[transition-state theory on ωB97M-V//r²SCAN+rVV10 with a CCSD(T) cluster correction] a-SiO2 surface, OH coverage 4.1 nm⁻², etch step (*O)3Si(OH) + HF(g) → (*O)2SiF(OH) + *OH (HF breaking the Si-O back bond), at a site where one Si atom starts bonded to O at 1.60, O at 1.63, O at 1.64, O at 1.64 Å, 1.45 nm² cell (remark: r2SCAN+rVV10 missed its lab check on barriers; a higher saddle may lie on the way; one patch of a glass that a learned potential made; one site of one small amorphous model; the surface is metastable, as it has a lower form): log10 of the rate of crossing the barrier in s⁻¹ (from the gas at 1 Torr, per free site, 25 °C) = -12.9, log10 of the rate of crossing the barrier in s⁻¹ (from the gas at 1 Torr, per free site, 250 °C) = -6.4, log10 of the rate of crossing the barrier in s⁻¹ (from the gas at 1 Torr, per free site, 600 °C) = -2.9, log10 of the rate constant of crossing the barrier in s⁻¹ (from the adsorbed state, 25 °C) = -11.8, log10 of the rate constant of crossing the barrier in s⁻¹ (from the adsorbed state, 250 °C) = -1.5, log10 of the rate constant of crossing the barrier in s⁻¹ (from the adsorbed state, 600 °C) = 4.0
[transition-state theory on rev-vdW-DF2//r²SCAN+rVV10] biaxially strained H-covered Si(001)-(2×1), ε = −3.0%, reaction Ge2H6(g) + H* → GeH3* + GeH4(g) (exchange with a surface group; the two bonds swap partners) at a surface Si atom, 2.22 nm² cell (remark: not checked against measurements; a lower path may exist): log10 of the rate of crossing the barrier in s⁻¹ (from the gas at 1 Torr, per free site, 400 °C) = -14.8, log10 of the rate of crossing the barrier in s⁻¹ (from the gas at 1 Torr, per free site, 600 °C) = -10.7, log10 of the rate of crossing the barrier in s⁻¹ (from the gas at 1 Torr, per free site, 800 °C) = -8.0, log10 of the rate of crossing the barrier in s⁻¹ (from the gas at 1 Torr, per free site, 1000 °C) = -6.2, log10 of the rate constant of crossing the barrier in s⁻¹ (from the adsorbed state, 400 °C) = -5.6, log10 of the rate constant of crossing the barrier in s⁻¹ (from the adsorbed state, 600 °C) = -1.2
[transition-state theory on rev-vdW-DF2//r²SCAN+rVV10] Si(001)-(2×1) with all other surface sites capped by H, reaction SiH3Cl(g) → SiH2Cl* + H* (dissociative adsorption) at the two atoms of one dimer (bare Ge and bare Ge), 2.36 nm² cell (remark: r2SCAN+rVV10 missed its lab check on barriers): log10 of the rate of crossing the barrier in s⁻¹ (from the gas at 1 Torr, per free site, 400 °C) = 0.5, log10 of the rate of crossing the barrier in s⁻¹ (from the gas at 1 Torr, per free site, 600 °C) = 0.9, log10 of the rate of crossing the barrier in s⁻¹ (from the gas at 1 Torr, per free site, 800 °C) = 1.2, log10 of the rate of crossing the barrier in s⁻¹ (from the gas at 1 Torr, per free site, 1000 °C) = 1.4, log10 of the rate constant of crossing the barrier in s⁻¹ (from the adsorbed state, 400 °C) = 8.9, log10 of the rate constant of crossing the barrier in s⁻¹ (from the adsorbed state, 600 °C) = 9.6